single layer of WSe2, one impact of a neutral 25 eV Ar atom, incident along the normal, on a line that passes 1.12 Å from Se at the top and 1.16 Å from W 1.7 Å below the top, slab at 0 K, depths below the host's highest atom, negative above it | r2SCAN molecular dynamics (remark: one trajectory, not a mean) | distance from the projectile to its nearest atom (at 1.2 fs) 3.84 Å | distance from the projectile to its nearest atom (at 7.1 fs) 3.22 Å | distance from the projectile to its nearest atom (at 13 fs) 2.63 Å | distance from the projectile to its nearest atom (at 19.2 fs) 2.08 Å | distance from the projectile to its nearest atom (at 26.4 fs) 1.74 Å | distance from the projectile to its nearest atom (at 39.6 fs) 1.84 Å
initially bare W(110), after adding 14.2 F per nm², one impact of a neutral 15 eV Ar atom, incident along the normal, aimed at a point 0.1 Å from the highest atom, which is F, on a line that passes 0.08 Å from F 1.6 Å above the top and 1.37 Å from W at the top, slab at 0 K, depths below the host's highest atom, negative above it | r2SCAN molecular dynamics (remark: one trajectory, not a mean) | distance from the projectile to its nearest atom (at 1.3 fs) 3.24 Å | distance from the projectile to its nearest atom (at 8.9 fs) 2.59 Å | distance from the projectile to its nearest atom (at 16.6 fs) 1.98 Å | distance from the projectile to its nearest atom (at 24.6 fs) 1.67 Å | distance from the projectile to its nearest atom (at 26.4 fs) 1.69 Å | distance from the projectile to its nearest atom (at 57.4 fs) 2.18 Å